First-principles data

Q: What does vdW-DF-cx give for a (001)-oriented slab of ZrSc$_{2}$Mg$_{2}$ (film thickness ~11 Å, plane indexed on the ordered lattice)?
A: The vacuum work function is 2.47 eV.

Task: estimate the MS-B86bl result for K on the Sc site in rock-salt ScS (site fraction 1/16).
Answer: mean density of states in a window of roughly ±0.4 eV centred on E$_{F}$ 0.495 states/eV per atom

Q: What does r2SCAN+SOC give for Ta3V7Ge6 (P-62m)?
A: The mean density of states in a window of roughly ±0.4 eV centred on E$_{F}$ is 0.619 states/eV per atom.

Q: What does HISS+SOC give for a monoclinic AuCsSe$_{3}$(001) slab (No. 15) (10.6 Å thin film)?
A: The conduction band minimum below the vacuum level is 3.04 eV.